Calculated properties

Q: What does DFT-LDA give for the (111) surface of Sc3Al (space group Pm-3m) (5.1 Å film)?
A: The DOS within ~0.2 eV of E$_F$ is 1.752 states/eV per atom.

Task: estimate the GGA-PBEsol result for YAgSb$_2$ (100) (space group P4/nmm) (slab thickness = 4.3 Å) (remark: doubtful).
Answer: DOS within ~0.2 eV of E$_F$ 0.196 states/eV per atom

Task: estimate the GGA-PBEsol result for ordered W$_{0.5}$Mo$_{0.5}$Si$_2$ (010) (space group Cmmm) (slab thickness = 15.8 Å).
Answer: DOS within ~0.2 eV of E$_F$ 0.327 states/eV per atom

Q: What does rev-vdW-DF2 give for TaMoN$_2$ (space group P6$_3$/mmc)?
A: The DOS within ~0.2 eV of E$_F$ is 0.272 states/eV per atom.